Q: What does r2SCAN+rVV10 on rev-vdW-DF2 geometries give for an ordered monolayer of the phosphonic acid C8H19O3P (R-PO(OH)2 → RPO3H* + ½ H2, R = octyl) on bare ZrN(100) surface (3.82 molecules per square nanometre, with 2 in the computational cell) (remark: not checked against measurements)?
A: The per-molecule reaction energy ΔE<sub>r</sub> (from the uncoated surface and gaseous reactant, ΔE<sub>r</sub> < 0 favorable) is -4.76 eV and the work function of the bare surface is 2.29 eV.

Task: estimate the r2SCAN + defect scattering theory result for an added Si atom in Ni3Si (space group Pm-3m) (having taken the site of one Ni, which it pushed off) (remark: not checked against measurements; less reliable, as a host atom has left its site).
Answer: residual resistivity per atomic percent in the dilute limit 111 μΩ cm per at.%

Task: estimate the DD-RSH-CAM result for a Ge-for-Zn substitution (GeZn) in MgZnO<sub>2</sub> (space group No. 26) (atomically ordered alloy).
Answer: distance between Ge and its nearest neighbor O in the +2 charge state 1.76 Å, germanium displacement from the lattice site in the +2 charge state 0.01 Å, distance between Ge and its nearest neighbor O in the 0 charge state 1.89 Å and germanium displacement from the lattice site in the 0 charge state 0.03 Å

Task: estimate the harmonic transition-state theory on optB88-vdW//rev-vdW-DF2 result for the reaction tmeda* → CH3N(CH2)CH2CH2N(CH3)CH3* + H* on Al-terminated Ni2Al3(10-11) (tmeda: tetramethylethylenediamine) (remark: the same calculation in rev-vdW-DF2 missed its lab check on barriers).
Answer: log10(k<sub>f</sub>/s⁻¹) at 200 °C 0.9, log10(k<sub>f</sub>/s⁻¹) at 300 °C 3.0, log10(k<sub>f</sub>/s⁻¹) at 400 °C 4.5, base-10 logarithm of the per-site reverse rate constant in s⁻¹ at 300 °C and unit coverages -3.4 and log₁₀ of the surface reaction probability per collision from the gas phase at 300 °C -2.0